* rhombohedral Cs$_{2}$MgSe$_{2}$O$_{6}$ (R-3m): DFT (r2SCAN) avg. Bader charge (Cs) 0.87 e, avg. Bader charge (Mg) 1.78 e, avg. Bader charge (Se) 1.97 e, avg. Bader charge (O) -1.24 e
* Ta6Ru5Pd (Immm): DFT (r2SCAN) 5d-projected electron count per Ta site in the occupied bands 3.8, occupied Ta 5d band centre relative to E$_{F}$ -3.10 eV, 4d-projected electron count per Ru site in the occupied bands 7.3, occupied Ru 4d band centre relative to E$_{F}$ -3.20 eV, 4d-projected electron count per Pd site in the occupied bands 9.1, occupied Pd 4d band centre relative to E$_{F}$ -4.19 eV
* triclinic Co$_{2}$MnV$_{3}$P$_{6}$O$_{24}$ (P1): r²SCAN+U 3d-projected electron count per Co site in the occupied bands 7.1, occupied Co 3d band centre relative to the VBM -4.08 eV, 3d-projected electron count per Mn site in the occupied bands 4.8, occupied Mn 3d band centre relative to the VBM -4.55 eV, 3d-projected electron count per V site in the occupied bands 3.0, occupied V 3d band centre relative to the VBM -3.83 eV
* Ti4Ir7Si6 (Im-3m): DFT (r2SCAN) ħω_p 2.07 eV, √⟨v_F²⟩ 2.94 ×10⁵ m/s, product of electrical resistivity ρ and carrier mean free path λ 34.0 ×10⁻¹⁶ Ω m²